DFT results

crystal & symmetry & theory & bulk modulus [GPa] \\
\hline
C12H8AgN2O4 & P21/c & r²SCAN+rVV10 & 22 \\
La6CN2 & C2/m & r²SCAN+rVV10 & 44 \\
LaSrBa$_{2}$O$_{4}$ & P2/m, monoclinic & r2SCAN meta-GGA & 92 \\
ZnMn$_{3}$La$_{2}$Ge$_{4}$ & P$\bar{4}$m2, tetragonal & r2SCAN meta-GGA & 80 \\
PdPS$_{4}$ & P$\bar{1}$, triclinic & r²SCAN+rVV10 & 15 \\
ordered Hf$_{1.5}$Zr$_{0.5}$CS & P3m1, trigonal & r2SCAN meta-GGA & 181 \\
SnPtZr$_{6}$ & Pm$\bar{3}$, cubic & r2SCAN meta-GGA & 118 \\
Ga3AsS3 & Cm & r2SCAN meta-GGA & 45 \\
TbAl2Si2 & P-3m1 & r2SCAN meta-GGA & 84 \\
In$_{4}$CuCa$_{5}$ & P4/mmm, tetragonal & r2SCAN meta-GGA & 38 \\
AgAuF5 & C2/c & r²SCAN+rVV10 & 36 \\
WTiCa$_{2}$O$_{6}$ & P$\bar{1}$, triclinic & r²SCAN+U & 185 \\
C$_{6}$H$_{18}$B$_{10}$O$_{2}$ & P$\bar{1}$, triclinic & r²SCAN+rVV10 & 11 \\
GaCaBaF$_{7}$ & P2/c, monoclinic & r2SCAN meta-GGA & 66 \\
CuRhYLa & Amm2, orthorhombic & r2SCAN meta-GGA & 72 \\
Au8In3 & C2/m & r2SCAN meta-GGA & 104 \\